According to r2SCAN+rVV10 with independent particles and HSE06's gap, BaIn2Sb4 (Pnma) has a spread of the absorption onset energy E_onset between polarisations of 0.26 eV, an ε∞ (IPA) of 20.03, a theoretical maximum solar cell efficiency for a film 500 nm thick of 14.7 % and an optical absorption coefficient α at 589 nm of 62.11 per μm. According to r2SCAN+rVV10, the (311) Au₃TiTe₄ surface (P4̄3m, #215) has a surface formation energy of 0.53 J/m^2. According to r2SCAN+rVV10, LaGaGeH (P3m1, #156) has a magnetic moment per atom of 0.00 Bohr magnetons per atom. At the r2SCAN+U level, Li₂MnV(PO₄)₂F₂ (P1̄, #2) shows a formation energy of -2.65 eV atom⁻¹.